| crystal | system | theory | remark | mean optical permittivity |
|---|---|---|---|---|
| cadmium-doped tetragonal Hf0.5Zr0.5O2 (space group P42/nmc) with Cd on 3.12% of its cation sites and compensating vacancies on 1.56% of its O sites | zero pressure, one Zr16Hf15CdO63 SQS | r2SCAN meta-GGA | not checked against measurements | 4.88 |
| polar orthorhombic (Pca21) ZrO2 with Mg on 6.25% of the cation sites and compensating vacancies on 3.12% of the O sites | (001) thin film under +2% biaxial strain, one quasirandom Zr30Mg2O62 supercell | r²SCAN+rVV10 | not checked against measurements | 4.87 |
| HfO2:Yb (18.8 cat%) in the monoclinic P21/c phase with compensating V_O on 4.69% of sites | zero pressure, one Hf26Yb6O61 SQS | DFT (PBEsol) | not checked against measurements | 4.73 |
| polar orthorhombic (Pca21) HfO2 with In on 6.25% of the cation sites and compensating vacancies on 1.56% of the O sites | zero pressure, one Hf30In2O63 SQS | r2SCAN meta-GGA | not checked against measurements | 4.67 |
| polar orthorhombic (Pca21) Hf0.75Zr0.25O2 with La on 12.5% of the cation sites and compensating vacancies on 3.12% of the O sites | stress-free, one quasi-random Hf21Zr7La4O62 cell | r²SCAN+rVV10 | not checked against measurements | 4.73 |
| polar orthorhombic (Pca21) Hf0.5Zr0.5O2 with Nd on 12.5% of the cation sites and compensating vacancies on 3.12% of the O sites | zero pressure, one Hf14Zr14Nd4O62 SQS | r²SCAN+rVV10 | not checked against measurements | 4.78 |
| polar orthorhombic (Pca21) HfO2 with Gd on 6.25% of the cation sites and compensating vacancies on 1.56% of the O sites | stress-free, one quasi-random Hf30Gd2O63 cell | HSE06 hybrid DFT | not checked against measurements | 4.37 |
| polar orthorhombic (Pca21) Hf0.5Zr0.5O2 with La on 6.25% of the cation sites, Ce on 3.12% of the cation sites and compensating vacancies on 1.56% of the O sites | stress-free, one quasi-random Zr15Hf14La2CeO63 cell | r²SCAN+rVV10 | not checked against measurements | 4.94 |
| samarium-doped tetragonal ZrO2 (space group P42/nmc) with Sm on 6.25% of its cation sites and compensating vacancies on 1.56% of its O sites | zero pressure, one Zr30Sm2O63 SQS | DFT-LDA | not checked against measurements | 5.53 |
| Ti-doped tetragonal HfO2 (P42/nmc) with 12.5% of the cation sites substituted | in-plane lattice fixed to the polar phase's (111) plane at -2% biaxial strain, most stable orientation of this phase, one Hf28Ti4O64 special quasirandom structure | DFT (PBEsol) | not checked against measurements; the tetragonal cell is distorted, and is tetragonal only on average | 5.34 |
| polar orthorhombic (Pca21) ZrO2 with In on 3.12% of the cation sites and Nb on 3.12% of the cation sites | stress-free, one quasi-random Zr30InNbO64 cell | r2SCAN meta-GGA | not checked against measurements | 5.07 |
| polar orthorhombic (Pca21) Hf0.5Zr0.5O2 with La on 3.12% of the cation sites, Al on 3.12% of the cation sites and compensating vacancies on 1.56% of the O sites | stress-free, one quasi-random Hf15Zr15LaAlO63 cell | HSE06 hybrid DFT | not checked against measurements | 4.51 |
| polar orthorhombic (Pca21) HfO2 with Ba on 3.12% of the cation sites and compensating vacancies on 1.56% of the O sites | stress-free, one quasi-random Hf31BaO63 cell | r2SCAN meta-GGA | not checked against measurements | 4.68 |
| polar orthorhombic Hf0.5Zr0.5O2 (space group Pca2_1) with 6.25% of the cations replaced by Ga and 6.25% by Ta | zero pressure, one Hf14Zr14Ga2Ta2O64 SQS | DFT (PBEsol) | not checked against measurements | 5.36 |
| tetragonal (P42/nmc) ZrO2 with Mg on 3.12% of the cation sites and compensating vacancies on 1.56% of the O sites | clamped to the polar phase's (111) plane at +2% biaxial strain, in its own lowest orientation, one quasi-random Zr31MgO63 cell | DFT (PBEsol) | not checked against measurements; the tetragonal cell is distorted, and is tetragonal only on average | 5.43 |
| tetragonal (P42/nmc) HfO2 with Ta on 12.5% of the cation sites and N on 6.25% of the anion sites | stress-free, one quasi-random Hf28Ta4O60N4 cell | r²SCAN+rVV10 | not checked against measurements; the tetragonal cell is distorted, and is tetragonal only on average | 5.01 |